Calculated properties

At the r2SCAN+rVV10 level, polar orthorhombic (Pca21) Hf₀.₅Zr₀.₅O₂ with Ho on 6.25% of the cation sites and compensating vacancies on 1.56% of the O sites (unstressed, one Hf₁₅Zr₁₅Ho₂O₆₃ SQS, uniform polarization inversion, polar → tetragonal → reversed polar) shows an average displacement of the anions with respect to the cations of 0.536 Å and an effective charge of an anion over its travel of -1.96 e. According to DFT (r2SCAN), a Zn atom (with a share of the trapped electrons; neighbours O at 1.97, 2.05 and 2.12 Å; nearest metal In at 2.60 Å; 2.46 Å from the defect) at interstitial H (charge -1; as a hydroxyl; nearest metals Zn at 2.5 Å, Zn at 2.5 Å, Zn at 2.7 Å, Ga at 2.8 Å and In at 3.1 Å) in amorphous 1:1:2 indium-gallium-zinc oxide (remark: such values missed their lab check; a learned potential made the glass; it may ionize in a larger cell; metals trap two of the electrons, and in HSE06 such forms are almost never as stable as charge +1; includes a lasting rearrangement of the glass) has a QCC C_Q for Zn-67 of 30.5 MHz and a quadrupole asymmetry parameter η of 0.61. According to PBEsol on rescaled r2SCAN geometries, (100) cleavage through a layer of substitutional Al on Ti sites in cubic titanium mononitride (TiN) (Fm3̄m, no. 225) (2.79 Al/nm² (1 per 4 in-plane primitive cells), charge-neutral cell, cleaved between planes 2.12 Å apart, Ti and N in the outermost layer of both faces) (remark: not checked against measurements) has a change in relaxed work of separation per Al atom (bulk-to-surface segregation energy, negative if embrittling) of 0.16 eV, a relative change in relaxed work of separation with respect to the pure crystal of 2.4 % and an ideal work of separation to form two relaxed surfaces of 3.05 J m⁻². According to DD-r2SCAN, a Sr-for-Hf substitution adjacent to a vacancy on the O sublattice in monoclinic hafnium dioxide (O site with 3 Hf ligands, mean bond length 2.08 Å, net spin moment 0 μB when the charge is 0 and 1 μB when it is -1) (remark: the host also self-traps holes; such barriers missed their lab check, and real ones can be far lower) has a hole capture barrier from Marcus theory (initial charge state -1) of 2.07 eV. According to PBE0-D3(BJ) on r2SCAN+rVV10 geometries, the reaction Ge-Ge + CH3OH → Ge-OCH3 + H-Ge of one molecule with one Ge-Ge bond in amorphous GeSe (at one 2.52 Å bond picked for a low transition state and for a low product, with the attacked Ge bonded to 3 Se and 1 Ge, and the leaving Ge to 2 Se and 2 Ge at angles of 96°, 102° and 140° to the bond) (remark: a learned potential made the glass) has a calculated Γ-point band gap of the cell before the molecule is introduced of 1.97 eV, a calculated Γ-point band gap of the supercell in the pre-reaction complex of 1.93 eV and a calculated zone-centre energy gap of the cell at the product geometry of 1.86 eV. At the transition-state theory on HSE06//r2SCAN+rVV10 with r2SCAN+rVV10's prefactor level, a single Zr adatom on bare α-quartz SiO₂(0001), closed by siloxane bridges (remark: the same calculation in r2SCAN+rVV10 missed its lab check on barriers; only a scale, as the barrier is under 3 kT) shows a hopping rate per path in the second easiest direction at 25 °C of 5.7e+11 s⁻¹, a hopping rate per path in the second easiest direction at 100 °C of 7.9e+11 s⁻¹, a hopping rate per path in the second easiest direction at 250 °C of 1.2e+12 s⁻¹ and a hopping rate per path in the second easiest direction at 400 °C of 1.4e+12 s⁻¹. According to DFT (r2SCAN), Sn_Zn-doped MgZnO₂ (Pmc2_1, 3.12% of Zn sites, 6.6×10^20 cm^-3) (ordered-alloy model without spin-orbit coupling, periodic arrangement of neutral dopant atoms, undoped bulk r2SCAN cell dimensions) (remark: not checked against measurements) has a zone-folding-corrected conduction-band group velocity relative to the undoped band's, at the Fermi level that one electron per dopant would give of 0.93, a spectral weight of the unfolded conduction band at the level corresponding to one electron per dopant of 81 %, a projection of the conduction band onto Sn atoms at the Fermi energy for one electron per dopant atom of 3.3 % and a pre-doping CB weight on the replaced atom at EF for 1 e⁻ per dopant of 1.0 %. According to r2SCAN+rVV10, a shorted capacitor of wurtzite AlN (0001) between Ti-ended TiN(111) electrodes (8 cation planes thick, rock-salt TiN strained to fit the film, abrupt single-domain model, with 2/3 N added for each outermost cation at its top interface, polarized toward the top interface, at the interface that the polarization points away from) (remark: not checked against measurements) has an interface distance d from the film's terminal cations to the electrode's first atomic layer of 2.62 Å, a first-layer buckling of the electrode of 0.01 Å, an areal Bader charge density of the nearer half of the electrode of 5.30 e/nm², an average net charge on the film's outermost nitrogen atoms from Bader analysis of -2.27 e and a maximum N–cation rumpling at the film's termination (positive for N outward) of 0.59 Å.